DFT results

rev-vdW-DF2 predicts that tin incorporated substitutionally at one site in the highest atomic plane of the stepped iridium (211) surface has a perpendicular height of tin measured from the outermost atoms of the clean surface of 0.40 Å, an off-centre displacement of the tin atom of 0.42 Å, a d_min(Sn–Ir) of 2.83 Å, a net charge on tin (Bader partitioning) of 0.65 e and a greatest distance moved by a host atom of 0.08 Å.